Simulation summary

With r2SCAN+rVV10, we obtain for the band of the antisymmetric N-H stretch of weakly hydrogen-bonded NH2 bonded to Si (7 modes per cell) at the reacting site before the step N-H* + HfCl4 → N-HfCl3* + HCl on α-cristobalite SiO$_2$(101) surface with 4.9 NH$_2$/nm² (slab model with a cell area of 1.6 nm²) (remark: not checked against measurements; one of several forms of this termination) an infrared intensity per cell for polarization perpendicular to the surface of 32 km/mol.